| Compound | Space group | Theory | Density of states within about 0.2 eV of the Fermi level [states/eV per atom] | Spin polarisation near the Fermi level [%] | Largest spin moment on one atom [μB] |
|---|---|---|---|---|---|
| CuCr2S4 | P2/m | LDA | 0.582 | 87.29 | 2.602 |
| WVS3Se | P3m1 | PBE | 0.343 | -45.07 | 0.725 |